Calculated properties

ordered Hf0.5Zr0.5O2 (space group Pc, No. 7), substitutional silicon on the hafnium site (Si_{Hf}), total magnetic moment 0 μB for q = 0 and 1 μB for q = -1, metastable configuration at q = -1; DD-r2SCAN (remark: it has rearranged away from the named sites; the host also self-traps holes; such values missed their lab check); vertical transition energy for radiative hole capture, initial charge state -1: 4.54 eV
wurtzite AlN (space group P63mc), Be on Al's site, net spin 1 μB at charge 0 and 0 μB at charge -1; r²SCAN (remark: such energies were too low in their lab check); vertical transition energy for radiative electron capture, initial charge state 0: 3.21 eV; E_abs for hole photoemission to the valence band from q = 0 (vertical): 1.70 eV
alpha-quartz SiO2 (space group P3221), F on O's site next to S on O's site, net spin 1 μB at charge 0 and 0 μB at charge -1, in a metastable form at charge 0; DD-r2SCAN (remark: it has rearranged away from the named sites; one charge is never the lowest (negative U); such values missed their lab check); vertical transition energy for radiative electron capture, initial charge state 0: 0.77 eV; vertical absorption energy for exciting an electron from the defect at charge -1 to the conduction band: 6.40 eV; vertical transition energy for radiative hole capture, initial charge state -1: 4.18 eV; E_abs for hole photoemission to the valence band from q = 0 (vertical): 9.81 eV
monoclinic HfO2 (space group P21/c), Nb on Hf's site next to Si on Hf's site, net spin 2 μB at charge -1 and 1 μB at charge -2, in a metastable form at charge -2; HISS (remark: the host also self-traps holes; such values missed their lab check); vertical transition energy for radiative hole capture, initial charge state -2: 5.28 eV